In4NPAs2 [Cm] was studied in WC (remark: doubtful: it includes the strain energy of another functional's geometry), where its energy relative to the Pm ordering with 62% unlike pairs equals 13.95 meV/atom.